U$_{2}$CeRb$_{2}$Se$_{6}$ (C2/m, #12) by r²SCAN+rVV10 → Ce-site μ$_{spin}$ magnitude (incl. SOC) 1.02 μB, U-site μ$_{spin}$ magnitude (incl. SOC) 2.21 μB, total m$_{s}$ (with SOC) 5.76 μB per formula unit
SrLaZn4 (P6/mmm) by DFT (r2SCAN) → avg. Bader vol. (Sr) 21.7 Å³, avg. Bader vol. (La) 23.0 Å³, avg. Bader vol. (Zn) 24.8 Å³